DFT results

We ran r2SCAN molecular dynamics on the recoil ejection of MoF from the surface of 1L MoS2 with 2.9 F_S substitutions per nm² (outward-normal kick to the whole MoF group incl. shared ligands, 5 Mo-S and 1 F-Mo bonds to the surface, Mo 1.53 Å below the highest atom, 1.40 nm² cell, 0 K, one trajectory, 14.24 eV recoil) and found that its atomic-sphere magnetic moment of the MoF group at t = 10.66 fs is 0.03 μ_B, its atomic-sphere magnetic moment of the MoF group at t = 24.28 fs is 1.49 μ_B, its atomic-sphere magnetic moment of the MoF group at t = 40.89 fs is 2.34 μ_B, its atomic-sphere magnetic moment of the MoF group at t = 59.12 fs is 2.63 μ_B, its atomic-sphere magnetic moment of the MoF group at t = 78.47 fs is 2.73 μ_B and its atomic-sphere magnetic moment of the MoF group at t = 94.81 fs is 2.55 μ_B.